zinc blende magnesium telluride (110), film thickness 4.6 Å by PBEsol+SOC → valence band maximum below the vacuum level 5.86 eV
GaAl2As2P [Cm], (010) surface, 8.0 Å film by MS2 → valence band maximum below the vacuum level 5.65 eV
BiSbTe3, 2D slab by RPBE (remark: doubtful) → valence band maximum below the vacuum level 5.01 eV
AsNaZn (100) [No. 129], film thickness 10.3 Å by HSE06@PBE → valence band maximum below the vacuum level 4.10 eV